SrAgBeF5 (space group Cmcm) | r2SCAN + spin-orbit coupling | valence-band spin-splitting energy 0.00 meV | valence-band linear Rashba/Dresselhaus spin-splitting coefficient 0.00 eV Å | spin-orbit-induced spin splitting in the conduction band 0.00 meV | conduction-band spin-splitting coefficient α 0.00 eV Å
Pd6CuZn (space group P4/mmm) | DFT (r2SCAN) | unscreened plasma frequency 6.18 eV | Fermi-surface rms average of vF 4.42 ×10⁵ m/s | ρλ 6.96 ×10⁻¹⁶ Ω m² | minimum plasma energy ħω_p 6.11 eV | ωp,max 6.32 eV | figure of merit ρλ along the optimal transport axis 6.75 ×10⁻¹⁶ Ω m²